Simulation summary

According to rVV10, C8H6Te2 (space group #14) has an atomic volume of 13.3 Å^3/atom. At the BEEF-vdW level, Ti3Nb3Ge4 (space group #38) ((001) biaxial strain, ε = -1%) shows an atomic volume of 16.3 Å^3/atom. At the HSE06 hybrid DFT level, Cd6S5Te (space group #146) (at 3 gigapascals) shows an atomic volume of 25.7 Å^3/atom. At the MACE-MPA-0 (machine-learned potential) level, Li4MgP2 (space group R-3m) shows an atomic volume of 19.3 Å^3/atom.